orthorhombic zirconium molybdenum nitride ZrMoN₂ [Pnma]; r²SCAN; V/N 11 Å³ per atom
rhombohedral lithium calcium nickel oxide LiCa₆Ni₃O₁₂ [R32]; r²SCAN; bulk modulus B0 133 GPa
orthorhombic nickel hafnium zirconium sulfide Ni₂HfZrS₆ [Fdd2]; r2SCAN+rVV10; E_form -1.2 eV per atom
monoclinic Au1 Ge2 Rh1 S6 [Pc]; PET-MAD, harmonic, on a structure that the potential relaxed and DFT didn't; lowest Γ-point optical phonon frequency from a machine-learned potential (negative if imaginary) 13 cm^-1; highest Γ-point phonon frequency without LO-TO splitting (machine-learning potential) 445 cm^-1; MLIP-predicted frequency of the softest cell-doubling mode (negative for an unstable mode) 5 cm^-1; largest imaginary phonon frequency from a machine-learning potential (given as negative, 0 if none) 0 cm^-1; phonon ω_max (MLIP) 445 cm^-1; first moment of the normalised phonon DOS from a machine-learned potential 229 cm^-1